Computed values

At the r²SCAN level, Zn2Al2S5 (zinc aluminum sulfide) (No. 4) shows an αe of 0.713, a polaron binding energy for electrons of 33 meV, a polaron-renormalized electron effective mass of 0.33 mₑ, a hole–LO-phonon Fröhlich coupling αh of 1.81, an E_bind of the hole polaron of 85 meV and an effective LO phonon energy ħω_LO of 46 meV.
According to r²SCAN, Ba2Nb2O7 (barium niobium oxide) (No. 12) has an αe of 2.72, a polaron binding energy for electrons of 138 meV, a polaron-renormalized electron effective mass of 1.0 mₑ, a hole–LO-phonon Fröhlich coupling αh of 6.36 and an effective LO phonon energy ħω_LO of 49 meV.